* Al2BaHfO6 in R32, No. 155: PBE unit-cell parameter a 5.401 angstrom, cell parameter along the c axis 13.29 angstrom, mass per unit volume 6.912 g cm⁻³, ⟨dNN⟩ 2.016 angstrom